DFT results

Task: estimate the N12 result for Ca6Cu6As3PSb2 in P-6 (remark: doubtful: it includes the strain energy of another functional's geometry).
Answer: mixing enthalpy with respect to P-62m Ca₃Cu₃As₂Sb and P-62m Ca₃Cu₃P₂Sb 1.080 meV/atom